Crystal & Symmetry & System & Theory & Remark & Volume [Å³ per atom] \\
\hline
FeInLi2O4 & No. 119 & - & SevenNet-0 (machine-learned potential) & - & 10.4 \\
CdSn2CuO4 & Pmm2 & at 6 GPa & r2SCAN+D3(BJ) & - & 14.2 \\
CNZr2 & No. 12 & -2.4% uniaxial strain along [010] & MACE-MPA-0 (machine-learned potential) & - & 12.5 \\
Ga3In2N6Y & No. 156 & +1.5% biaxial strain in the (0001) plane & PBEsol & - & 14.0 \\
CuAu-I ordered As2GaIn & No. 115 & -1% biaxial strain in the (001) plane & r²SCAN & - & 25.3 \\
AlAsGaIn2P3 & No. 25 & at 1 GPa & SevenNet-0+D3(BJ) (machine-learned potential) & - & 23.0 \\
TaNb2WSi4 & R3m & - & PET-OMAD-S (machine-learned potential) & doubtful: it relaxed to a cell whose proportions differ from the given one's by over 8% & 16.3 \\
InLiO & No. 93 & - & PBE & - & 17.3 \\